Calculated properties

Formula & Space group & Functional & Remark & Mean electron effective mass [electron masses] \\
\hline
Mg2CdZnSeS3 & Pm & PBEsol & - & 0.19 \\
Ra$_{2}$YPO$_{6}$ & Fm$\bar{3}$m, #225 & PBEsol & doubtful & 1.24 \\
Cd$_{2}$BeS$_{2}$Te & I$\bar{4}$m2, #119 & r2SCAN & - & 0.17 \\
Tl$_{2}$PdHgCl$_{6}$ & C2/m, #12 & r2SCAN & - & 1.64 \\
Ba$_{4}$AsSbBr$_{2}$ & P2/m, #10 & HSE06 & doubtful & 0.44 \\
NaHHfF$_{6}$ & P1, #1 & HSE06 & - & 0.61 \\
ordered In$_{0.5}$Al$_{0.25}$Ga$_{0.25}$Sb$_{0.25}$As$_{0.75}$ & Cm, #8 & HSE06 & - & 0.05 \\
BiSbS2Te & P2/m & LDA & - & 0.12 \\
ordered Cd$_{0.5}$Hg$_{0.5}$S$_{0.25}$Te$_{0.75}$ & P3m1, #156 & HSE06 & doubtful: the gap is so narrow that the bands may be inverted & 0.04 \\
SnHfSiGeO7 & P1 & optPBE-vdW & - & 1.47 \\
Ba2Zn2Sb2O & P63/mmc & AM05 & - & 0.23 \\
ordered Cd$_{0.25}$Hg$_{0.25}$Zn$_{0.5}$Se & P3m1, #156 & HLE17 & - & 0.11 \\